Calculated properties

Crystal & Space group & Functional & Result \\
\hline
Si2C2O & R-3m & GGA-PBE & density 3.10 g cm⁻³; E_hull (compound itself excluded from the hull) 225 meV/atom; E_coh 6.33 eV per atom \\
Lu2MnO4 & #227 & r²SCAN & density 8.03 g cm⁻³; E_hull (compound itself excluded from the hull) 92 meV/atom; E_coh 6.53 eV per atom \\
Sr2CmTaO6 & #4 & r²SCAN & density 7.92 g cm⁻³; E_hull (compound itself excluded from the hull) 34 meV/atom; E_coh 6.55 eV per atom \\
BaFe4KO8 & #146 & r²SCAN & density 4.20 g cm⁻³; E_hull (compound itself excluded from the hull) 75 meV/atom; E_coh 5.01 eV per atom; electronic DOS g(EF) 0.24 per eV per atom \\